DFT results

tetragonal (P42/nmc) phase of Hf₀.₅Zr₀.₅O₂ doped with Pr on 12.5% of cation sites, with 3.12% of the O sites vacant for charge compensation, unstressed, disorder represented by a single Hf₁₄Zr₁₄Pr₄O₆₂ quasirandom cell | LDA (remark: not checked against measurements) | one third of the trace of the optical dielectric tensor 5.29
monoclinic Hf₀.₅Zr₀.₅O₂ (P21/c) alloyed with La and P at 9.38% and 9.38% of the metal sites, respectively, unstressed, disorder represented by a single Hf₁₃Zr₁₃La₃P₃O₆₄ quasirandom cell | HSE06 (remark: not checked against measurements) | one third of the trace of the optical dielectric tensor 4.15